[r²SCAN] amorphous phase of InGaZnO4 (3 K/ps quench), Ga atom (with a share of the trapped electrons; neighbours O at 1.84, 1.90 and 1.99 Å; nearest metal In at 2.53 Å; 2.38 Å from the defect) at interstitial H (charge -1; as a hydroxyl; nearest metals Ga at 2.4 Å, Ga at 2.4 Å, Zn at 2.5 Å, In at 3.1 Å and In at 3.2 Å) (remark: such values missed their lab check; a learned potential made the glass; metals trap two of the electrons, and in HSE06 such forms are almost never as stable as charge +1; includes a lasting rearrangement of the glass): quadrupole interaction constant C_Q of the ⁷¹Ga nucleus = -27.9 MHz, quadrupolar asymmetry = 0.67
[HSE06 on r2SCAN geometries] a-In-Ga-O (cation ratio In:Ga = 1:5), Ga atom (bonded to 4 O at 1.79 to 1.95 Å), defect-free, quenched sample 1 (remark: such values missed their lab check; a learned potential made the glass): quadrupole interaction constant C_Q of the ⁷¹Ga nucleus = 27.9 MHz